First-principles data

- A-La2O3, Mn substitutional on La (Mn(La)), charge -1, spin 5/2, about C3v symmetry, nucleus: La with 7 O at 2.39 to 2.73 Å, 5.83 Å from the atom with the most spin, mean of 3 alike: HSE06 (remark: hardly checked against measurements for such a metal; the isotropic part lacks core polarization) A_iso(¹³⁹La) 0.35 MHz, ¹³⁹La dipolar hyperfine term A_dip (A∥ = A_iso + 2A_dip) 0.11 MHz